Be2Fe (space group Fd-3m, #227) | r2SCAN | computed energy band gap 0.00 eV [experimental value: Be2Fe (P63/mmc): band gap = 0 eV (a metal, no gap)]
U3Si (space group Pmmn, #59) | PBE | computed energy band gap 0.00 eV [experimental value: U3Si (phase not stated): band gap = 0 eV (metallic, no gap)]
Au4K5Se8Cl (space group P4/m, #83) | r2SCAN | computed energy band gap 0.89 eV
Sc2HgSe4 (space group P2/m, #10) | HSE06 | computed energy band gap 1.18 eV